Calculated properties

* I2-type stacking fault in the (0001) plane of random substitutional hcp Ru$_{0.917}$Mo$_{0.083}$, in the absence of segregation: r2SCAN meta-GGA (remark: rough) expansion normal to the fault 0.08 Å
* InAs (F-43m), intrinsic stacking fault on (111), under 3% tensile strain along the plane's normal, counting the work against that constant stress: r2SCAN meta-GGA expansion normal to the fault 0.007 Å, step in an electron's potential energy across the fault (going towards the cation face) 0.018 eV
* ZnSe (F-43m), antiphase boundary on (110), after sliding sideways from the ideal structure, with 10×10²⁰ free electrons per cm³: r2SCAN meta-GGA expansion normal to the fault 0.281 Å
* cubic CdSe (F$\bar{4}$3m), extrinsic stacking fault (ESF) on (111): r2SCAN meta-GGA expansion normal to the fault 0.003 Å, step in an electron's potential energy across the fault (going towards the cation face) 0.054 eV
* hexagonal InP (P6$_{3}$mc), T2-type planar fault (I3) lying on (0001): r2SCAN meta-GGA expansion normal to the fault -0.018 Å, step in an electron's potential energy across the fault (going towards the cation face) -0.031 eV
* cubic GaP (F$\bar{4}$3m), (112) APB, rigidly shifted along the boundary plane from the ideal structure, averaged over two inequivalent boundaries: r2SCAN meta-GGA expansion normal to the fault 0.026 Å
* hexagonal SiC (P6$_{3}$mc), stacking fault with Zhdanov notation (1,2) on (0001), 4H, Zhdanov sequence along the outward normal of the Si face: r2SCAN meta-GGA expansion normal to the fault 0.003 Å, step in an electron's potential energy across the fault (going towards the cation face) 0.061 eV
* halfway point of 1/6[11$\bar{2}$] slip on the (111) plane in random fcc Cu$_{0.917}$Si$_{0.083}$, in the absence of segregation: r2SCAN meta-GGA (remark: rough) expansion normal to the fault 0.05 Å
* hexagonal AlN (P6$_{3}$mc), prismatic stacking fault (PSF) on the (11$\bar{2}$0) plane, R = 1/2[1$\bar{1}$01]: r2SCAN meta-GGA expansion normal to the fault 0.19 Å
* the intrinsic stacking fault on (111) in a random diamond-cubic Si0.5Ge0.5 alloy, without segregation: r2SCAN meta-GGA expansion normal to the fault 0.038 Å
* cubic Ru (Fm$\bar{3}$m), intrinsic stacking fault (ISF) on (111): r2SCAN meta-GGA (remark: rough) expansion normal to the fault -0.10 Å
* cubic GaSb (F$\bar{4}$3m), coherent twin interface on the (111) plane, rotation twin, hole density of 10×10²⁰ /cm³ in the valence band: r2SCAN meta-GGA expansion normal to the fault 0.026 Å